Simulation summary

In3P2As in Pmm2, neutral In vacancy (site 1 of 4), 24-atom cell
functional: DFT-PBEsol
computed energy separation between the highest filled and lowest empty states: 0.000 eV